{"compound": "single Si atom on a freestanding 1H-WS2 monolayer with one S vacancy in the top surface", "method": "transition-state theory on r2SCAN+rVV10", "remark": "not checked against measurements; bonds of the sheet break open; the atom probably desorbs more easily than it passes; assumes that the spin changes freely; rough, by a factor of ten or more; no tunnelling", "log10 of the barrier-crossing rate through the sheet in s⁻¹, guest landed from above, 25 °C": -62.3, "log10 of the prefactor for crossing the barrier through the sheet in s⁻¹ (from where it lands from above, 25 °C)": 12.4, "log10 of the barrier-crossing rate through the sheet in s⁻¹, guest landed from above, 400 °C": -20.6, "log10 of the prefactor for crossing the barrier through the sheet in s⁻¹ (from where it lands from above, 400 °C)": 12.5}